First-principles data

| compound | space group | case | method | volume per atom [Å^3/atom] |
|---|---|---|---|---|
| tetragonal Au8Ni | I4/mmm, No. 139 | +1% uniaxial strain along [100] | DFT (PBEsol) | 16.3 |